First-principles data

Within ωB97X-D3(BJ), gaseous CI2⁺ (doublet, cation of: diiodomethylene) is found to have a center–ligand internuclear distance R(C–I) of 1.929 Å and an I–C–I angle of 141 degrees.

the gas-phase oxidative addition RhCl(CO) + CH3CH2I → Rh(C2H5)ClI(CO) was studied in ωB97X-D3(BJ), where its C···I separation in the product after cleavage of this bond equals 3.38 Å, its BO_Mayer(C–I) of the broken bond in the product equals 0.00, its new Rh–C bond length in the product equals 1.99 Å, its Mayer bond order of the product's new rhodium–carbon bond equals 0.97, its new Rh–I bond length in the product equals 2.58 Å and its Mayer bond order of the product's new rhodium–iodine bond equals 0.99.